Simulation summary

| Formula | Space group | Case | Functional | Result |
|---|---|---|---|---|
| HfZrN2 | Pmmn | (100) surface, 9.4 Å film | PET-OMAD-S (machine-learned potential) | surface energy per unit area 2.53 J/m^2 |
| ordered W0.5Mo0.5Se2 | C2/m | free-standing 2D crystal, thickness of 2 layers | DFT-LDA | valence band maximum below the vacuum level 5.26 eV |
| B1 MgS | - | (001) face, slab thickness = 12.9 Å | r2SCAN meta-GGA | valence band maximum below the vacuum level 5.75 eV |
| ordered Sn0.5Ge0.5S2 | I41/a | - | HSE06@PBE | calculated minimum vertical band gap 2.251 eV |